{"formula": "a-InGaZnO4 obtained at a quenching rate of 270 K ps⁻¹", "case": "Zn atom (bonded to 4 O at 1.90 to 2.19 Å), non-defective cell, melt-quench realization 5", "xc": "r2SCAN with semicore states", "remark": "such values missed their lab check; a learned potential made the glass", "⁶⁷Zn quadrupole coupling C_Q (eQV_zz/h) [MHz]": -32.2}